Simulation summary

Compound & Theory & Remark & E$_{ad}$, free-atom reference (negative for exothermic adsorption) [eV] \\
\hline
single Mo adatom on 1 ML pseudomorphic Pd/Cu(111) & DFT-PBEsol & the same calculation in r2SCAN+rVV10 missed its lab check on metal adatoms; a lower site may have been missed; the adatom is metastable, as it's lower once it enters or rearranges the surface; the adatom is partly embedded, or the surface buckles under it; functionals disagree on its spin; the added element's arrangement is assumed & -3.719 \\